First-principles data

compound & space group & case & theory & remark & result \\
\hline
zircon-type scandium vanadate & - & (110) surface plane, t_film = 9.6 Å & r2SCAN meta-GGA & - & E_surf 0.88 J m⁻² \\
SnSi6C & P3m1 & - & LAK & doubtful: the k-mesh, or the interpolation on it, may be too coarse & density of states N(E) averaged over approximately E_F ± 0.4 eV 0.118 states/eV per atom \\
Cs2AgVS4 & Fddd & W substituting for V, 1 in 4 & GGA-PBEsol & - & unit-cell edge length a 5.747 Å; cell parameter along the b axis 13.97 Å; unit-cell parameter c 24.04 Å; average bond length at the dopant site (4 nearest neighbors) 2.234 Å; volumetric strain based on volume per atom 0.914 % \\
ScSH & P-6m2 & (11-20) surface, 6.9 Å film & PET-OMAD-S (machine-learned potential) & - & E_surf 1.38 J m⁻² \\
MgPt8 & I4/mmm & - & PET-OMAD-S (machine-learned potential) & - & mean atomic volume 14.9 Å3/atom \\
CdInAsS & R3m & (11-20) surface, 8.5 Å film & GGA-PBEsol & - & ionization potential (IP) 5.43 eV \\
SrAgCrSe3 & P2_1/m & Cu dopant on an Ag site (Cu_Ag), 1 of 4 replaced & r²SCAN+rVV10 & - & net spin magnetic moment per cell 12 Bohr magnetons; highest spin moment of any atom 3.094 Bohr magnetons \\
LaIrSn3 & I4mm & (100) surface plane, t_film = 4.8 Å & HSE06 hybrid DFT & doubtful: it includes the strain energy of another functional's geometry & E_surf 0.87 J m⁻² \\
Ti4AuZn & P4/mmm & (110) surface, 4.2 Å film & r²SCAN+SOC & - & density of states N(E) averaged over approximately E_F ± 0.2 eV 1.496 states/eV per atom \\
zirconium diboride (ZrB2) & - & thin film exposing the (10-11) face, about 13 Å thick, with hafnium in place of the outermost zirconium & GGA-PBEsol & - & ⟨d_NN⟩ 2.022 Å; separation of the outermost nuclei along the surface normal 11.23 Å; d_NN between a substituted site and the rest of the film 2.435 Å \\
PdAu4Al & Amm2 & - & SevenNet-0 (machine-learned potential) & doubtful: it relaxed to a cell whose proportions differ from the given one's by over 8% & incompressibility 141 GPa \\
NaBa4CuC2O10 & I-42m & neutral O interstitial (O_i), 36 atoms per supercell, pure elements as reference & GGA-PBEsol & - & ΔE_f 0.93 eV \\